Calculated properties

We ran r2SCAN on pyrochlore La2Ir2O7 (species: O2) and found that its mean reaction energy for full O2 release is 6.09 eV per molecule and its theoretical weight loss on complete O2 release is 14.5 %.